DFT results

With HSEsol, we obtain for NaKRbSb (P-3m1) a calculated Eg (direct) of 0.90 eV, a D_calc of 2.92 g/cm³ and a decomposition energy ΔEd (compound minus competing phases) of 0 meV/atom.
With r²SCAN, we obtain for Ca2C3 (Fdd2) a calculated energy gap of 1.06 eV.
With r2SCAN+U, we obtain for Mn7SiO16 (P2/c) an incompressibility of 240 GPa.
With r²SCAN, we obtain for Pd2Sn4Sb3 (R-3m) (no spin) a G of 20 GPa and a Young's modulus of elasticity of 56 GPa.
Calculations on TaThN3 (Pnma) with HSE06 yield a calculated energy gap of 1.53 eV.
With r²SCAN, we obtain for Fe4BeB (P4/nbm) a magnetic moment per atom of 1.64 μ_B/atom.
Calculations on CuFeGe2O6 (C2/c) with r²SCAN yield a calculated Eg (direct) of 0.19 eV.
Calculations on K2CaBeP2 (Ibam) with r²SCAN yield a magnetic moment per atom of 0.00 μ_B/atom.
Calculations on IrSi3BP4 (P1) with PBE yield a D_calc of 4.82 g/cm³, a decomposition energy ΔEd (compound minus competing phases) of 19 meV/atom and a cohesion energy of 5.03 eV per atom.
With r²SCAN, we obtain for SnSrBaO4 (P4/nmm) a D_calc of 6.18 g/cm³, a decomposition energy ΔEd (compound minus competing phases) of 6 meV/atom and a cohesion energy of 5.26 eV per atom.
Calculations on Al5Au3La2 (Ibam) with r²SCAN yield an average volume per atom of 20.8 A^3/atom.
Calculations on NaO3 (Imm2) with r2SCAN+rVV10 yield a D_calc of 2.33 g/cm³, a decomposition energy ΔEd (compound minus competing phases) of 29 meV/atom and a cohesion energy of 3.08 eV per atom.
Calculations on ZnPd2Ca2 (Immm) with PBE yield an E_f of -0.69 eV per atom.
Calculations on Rb2HgBr4 (Pbam) with HSE06 yield a calculated Eg (direct) of 3.25 eV.
Calculations on PtNa2As2 (Cmcm) with PBE yield an E_f of -0.44 eV per atom.
Calculations on SnAu2Mg (Fm-3m) with PBE yield an E_f of -0.32 eV per atom.